Task: estimate the SevenNet-l3i5 (machine-learned potential) result for HfZr2Ni4As4 in Pm.
Answer: energy of formation -0.78 eV per atom

Task: estimate the LAK result for HgAlNO in #51.
Answer: mean electron mass 0.58 electron masses

Q: What does r2SCAN give for MgCdHg2Te4 in R3m?
A: The lattice constant a is 4.634 Å, the lattice constant c is 45.19 Å, the density is 6.213 g/cm³ and the mean distance to the nearest neighbour is 2.826 Å.

Task: estimate the PBEsol result for hafnium germanate (HfGeO4) in #65.
Answer: bulk modulus 228 GPa
In experiments on HfGeO4 (I41/a), the bulk modulus is 242 GPa.

Q: What does r2SCAN+D3(BJ) give for TaSn3SSe7 in #156 (biaxially strained by +1% in the (0001) plane, cell otherwise fixed)?
A: The density of states within about 0.4 eV of the Fermi level is 0.219 states/eV per atom, the energy relative to the unstrained cell is 2.399 meV/atom and the mean in-plane stress, positive in tension is 1.471 GPa.

Task: estimate the r2SCAN result for Sr2Si3O8 in #12.
Answer: theoretical band gap 4.41 eV

Task: estimate the PBEsol result for Ni2CoAl4 in #166.
Answer: bulk modulus 128 GPa

Q: What does r2SCAN give for TaNi2Al5 in #139?
A: The elastic constant C33 is 245.7 GPa, the elastic constant C44 is 116.8 GPa, the Poisson's ratio (Hill average) is 0.238, the longitudinal speed of sound in a polycrystal is 6.590 km/s, the transverse speed of sound in a polycrystal is 3.862 km/s and the elastic Debye temperature is 532.5 K.